Computed values

| Formula | Space group | System | Method | Result |
|---|---|---|---|---|
| Ti4Al3 | Cmmm | neutral aluminum vacancy defect (Vac_Al), 28 atoms/cell | MS1 | electronic density of states near the Fermi level (within about 0.4 eV) 0.714 states/eV per atom |
| ordered Cd0.5Hg0.5Se0.25Te0.75 | Pm | - | HSE06 | formation energy from the elements -0.44 eV/atom |